Calculated properties

formula & symmetry & system & theory & remark & result & experiment \\
\hline
Al4PAsSb2 & R3m & neutral Al-on-Sb antisite (site 2 of 2), 32-atom cell & HSE06 & doubtful & cell spin magnetic moment 0.500 Bohr magnetons; maximum site-projected spin moment 0.049 Bohr magnetons & - \\
Ti2Mo2SeTe7 & P3m1 & - & r2SCAN+rVV10 & - & DOS within ~0.4 eV of E$_F$ 0.308 states/eV per atom & - \\
CsMnInCl6 & P312 & - & PET-OMat-S (machine-learned potential) & - & C$_{44}$ 5.54 GPa; ν$_{VRH}$ 0.317; longitudinal wave velocity of the polycrystalline aggregate 2.917 km/s; v$_t$ (polycrystal) 1.509 km/s; Debye temperature (elastic) 155.6 K & - \\
Mn3Al9Ga & Cm & close pair & r2SCAN+rVV10 & - & DOS within ~0.4 eV of E$_F$ 0.403 states/eV per atom; spin polarisation of the electronic states near the Fermi level -17.07 %; cell spin magnetic moment 10.89 Bohr magnetons; maximum site-projected spin moment 2.199 Bohr magnetons & - \\
S (elemental sulfur) & P3$_2$21, trigonal & - & PET-OMAD-S+D3(BJ) (machine-learned potential) & doubtful: it relaxed to a cell whose proportions differ from the given one's by over 8% & Voigt–Reuss–Hill shear modulus 12.79 GPa; VRH-averaged elastic modulus E 33.28 GPa; ν$_{VRH}$ 0.301; longitudinal wave velocity of the polycrystalline aggregate 4.137 km/s; v$_t$ (polycrystal) 2.209 km/s; Debye temperature (elastic) 269.3 K & S (Fddd): Young's modulus = 19.4 GPa; S (amorphous, glassy): Poisson's ratio = 0.379 (273 K); S (orthorhombic, Fddd): shear modulus = 5.3 GPa (single crystal, 298 K, isotropic aggregate value), Debye temperature = 165 K (0 to 10 K, calorimetric) \\
PbCl$_2$ (plumbous chloride) & - & slab cut parallel to the (001) plane, thickness ~9 Å, F replacing the outermost Cl atoms & HSE06@PBE & - & calculated E$_g$^dir 4.978 eV & - \\
Si4CGe3 & P3m1 & (11-20) surface, 9.2 Å film & vdW-DF2 & - & electron affinity χ 4.72 eV & - \\
BaAg$_2$SnS$_3$Se & P1, triclinic & - & r2SCAN & - & V/N 26.2 Å³/atom & - \\
BaScAuS$_3$ (barium scandium gold sulfide) & Cmcm, orthorhombic & neutral interstitial S (S$_\text{i}$), 36 atoms per supercell, pure elements as reference & PBEsol & - & formation energy 1.17 eV & - \\
Pb2HgSnTe4 & P2/m & - & SCAN & - & DOS within ~0.4 eV of E$_F$ 0.321 states/eV per atom & - \\
CaPtGe (calcium platinum germanide) & P31m, trigonal & neutral Ca on the Pt site (Ca$_\text{Pt}$) (next to 6 Ca and 3 Ge), 27-atom supercell & TM & - & DOS within ~0.4 eV of E$_F$ 0.439 states/eV per atom & - \\
ordered Zr$_{0.5}$Ti$_{0.5}$Pd & P4/mmm, tetragonal & (110)-oriented surface, thickness t = 8.7 Å & PBEsol & - & calculated energy band gap 0.00 eV & - \\
Y$_8$SbTe$_4$Se$_3$ & R-3m, rhombohedral & neutral C interstitial (C$_\text{i}$), 32-atom supercell & SOGGA11 & - & DOS within ~0.4 eV of E$_F$ 0.380 states/eV per atom & - \\
intermetallic Sr$_2$Ag & C2/m, monoclinic & (001)-oriented surface, thickness t = 7.5 Å & PET-OMat-S (machine-learned potential) & - & surface energy σ 0.29 J/m^2 & - \\
LaPdIn & P-62m & - & HSE06 & - & calculated energy band gap 0.00 eV & - \\
Sc$_3$BiTe$_2$ (scandium bismuth telluride) & Immm, orthorhombic & (001)-oriented surface, thickness t = 18.6 Å & vdW-DF3-opt2 & - & work function φ 3.50 eV & - \\
Pt5In & C2/m & (010) surface, 8.5 Å film & HSE06 & - & work function φ 5.26 eV & - \\
Cd$_2$SnO$_4$ (dicadmium stannate) & Pbam, orthorhombic & (010)-oriented surface, thickness t = 9.9 Å & r2SCAN & - & calculated E$_g$^dir 1.169 eV & - \\
layered hexagonal MgMoN$_2$ & - & (11-20)-oriented surface, thickness t = 7.2 Å & r2SCAN+D3(BJ) & - & valence band maximum below the vacuum level 3.66 eV & - \\
Sc2AlSi2 & P4/mbm & - & HSE06 & - & DOS within ~0.4 eV of E$_F$ 0.266 states/eV per atom & - \\
intermetallic Sr$_3$Pd$_8$Au & C2/m, monoclinic & neutral interstitial Au (Au$_\text{i}$), 36-atom supercell & r2SCAN & doubtful: a label or description may not fit the structure that was computed & DOS within ~0.4 eV of E$_F$ 0.542 states/eV per atom & - \\
In5NAsP2Sb & Pm & - & r2SCAN & doubtful: it includes the strain energy of another functional's geometry & energy relative to the composition-weighted average of In$_5$NAs$_3$Sb and In$_5$NP$_3$Sb in their R3m forms 2.152 meV per atom & - \\
RbMgIrCl$_6$ (rubidium magnesium iridium chloride) & P312, trigonal & - & SevenNet-l3i5 (machine-learned potential) & - & lowest optical phonon frequency at Γ (imaginary shown as negative) 55.39 cm-1 & - \\
intermetallic V$_2$In & I4/mmm, tetragonal & (100)-oriented surface, thickness t = 7.9 Å & r2SCAN & - & work function φ 3.56 eV & - \\
intermetallic Ti$_3$Ru & Immm, orthorhombic & - & PBEsol & - & DOS within ~0.2 eV of E$_F$ 1.095 states/eV per atom; average band velocity magnitude at E$_F$ 2.766 10⁵ m/s & - \\
RaPdO2 & Cmcm & neutral Pd vacancy, 32-atom cell & r2SCANh & doubtful: the moment doesn't fit the electron count, so bands are partly filled on this k-mesh & calculated maximum gap around the Fermi energy 1.126 eV; calculated occupied-unoccupied gap 0.000 eV; cell spin magnetic moment 1 Bohr magnetons; maximum site-projected spin moment 0.287 Bohr magnetons & - \\
intermetallic NbCuAl & I4mm, tetragonal & neutral H interstitial (H$_\text{i}$), 27-atom supercell & PBEsol & - & DOS within ~0.4 eV of E$_F$ 0.392 states/eV per atom & - \\
YCuAs2 & C2/m & neutral O interstitial, 32-atom cell & v2-sregTM & - & DOS within ~0.4 eV of E$_F$ 0.159 states/eV per atom & - \\
La$_2$Si$_2$O$_7$ (lanthanum pyrosilicate) & C2/m, monoclinic & - & r2SCAN & - & lattice constant a 7.269 angstrom; b-axis length 9.492 angstrom; c-axis length 4.772 angstrom & - \\
MnS$_2$ (manganese disulphide) & P-3m1, trigonal & - & LDA & - & DOS within ~0.2 eV of E$_F$ 0.734 states/eV per atom; average band velocity magnitude at E$_F$ 3.108 10⁵ m/s; spin polarisation of the electronic states near the Fermi level -28.11 %; maximum site-projected spin moment 2.258 Bohr magnetons; MAE (positive for easy axis) -0.074 meV per atom; uniaxial magnetocrystalline anisotropy constant K$_u$ (positive for easy axis) -0.793 MJ/m³ & MnS2 (pyrite, Pa-3): ordered moment = 5 μB (for Mn) \\
AsP & P2/m & sheet, 2 layers & optB88-vdW & - & valence band maximum below the vacuum level 5.22 eV & - \\
Cs$_4$PtO$_4$ (cesium platinum oxide) & C2/m, monoclinic & (010)-oriented surface, thickness t = 9.9 Å & HSE06 & - & calculated energy band gap 0.30 eV & - \\